DFT results

formula, symmetry, functional, first moment of the normalized chromium partial phonon density of states [cm-1], first moment of the normalized oxygen partial phonon density of states [cm-1], first moment of the normalized nitrogen partial phonon density of states [cm-1]
CrON, C2/m, r2SCAN meta-GGA, 323, 480, 654